When an unsupported (110) nanosheet comprising 6 cationic layers of t-ZrO$_{2}$ (P42/nmc) (indexed on a 3.6 × 3.6 × 5.2 Å cell, with 1 × (O added as a peroxide) on each face per 26 Å² cell) is calculated with HSE06 on r2SCAN+rVV10 geometries (remark: this method missed its lab check; it may have no barrier to the lower form; only metastable; the k-mesh can miss a band edge), the IE from the bulk valence band edge (two-face mean) is 8.85 eV.
When a vacuum-separated HfO$_{2}$ (100) slab containing 12 cation layers and constructed from the monoclinic structure (space group P21/c) (bare) is calculated with r2SCAN+rVV10 (remark: the same calculation in HSE06 missed its lab check; the k-mesh can miss a band edge), the IE from the bulk valence band edge (two-face mean) is 7.91 eV.
We ran one-shot HSE06 on r2SCAN+rVV10 orbitals and geometries on a vacuum-separated Hf$_{0.5}$Zr$_{0.5}$O$_{2}$ (110) slab containing 8 cation layers and constructed from the monoclinic structure (space group P21/c) (Hf and Zr in alternate planes, at -3% biaxial strain, bare) (remark: not checked against measurements; the k-mesh can miss a band edge) and found that its ionization energy of the surface with the higher vacuum level is 6.60 eV, its ionisation potential referenced to the lower of the two faces' vacuum levels is 6.54 eV, its E$_{EA}$ on the high-vacuum-level side of the film is 1.47 eV, its electron affinity E$_{ea}$ of the termination with the lower vacuum energy is 1.41 eV and its calculated band gap (counting any surface states) is 5.13 eV.